Computed values

Formula  Case  Theory  Remark  Indium-115 quadrupolar coupling C_Q [MHz]
amorphous InGaZnO$_{4}$  In atom (bonded to 5 O at 2.04 to 2.29 Å), pristine, quenched model 1  LAK on r2SCAN geometries  such values missed their lab check, which had only other elements; a learned potential made the glass  270